Computed values

[DFT (r2SCAN)] zinc-blende Si0.5Ge0.5, (Va_Ge + F_i) complex, an ordered alloy, net spin 2 μB at charge -1 and 1 μB at charge -2 (remark: the spin is unsure; one charge would lose its carrier to a band; from an extrapolated curve; such barriers missed their lab check, and real ones can be far lower): Marcus electron-capture barrier, q = -1 = 0.05 eV, ΔEb for hole capture, q = -2 (classical, from potential energy curves along the configuration coordinate) = 1.10 eV, hole capture barrier from Marcus theory (initial charge state -2) = 0.93 eV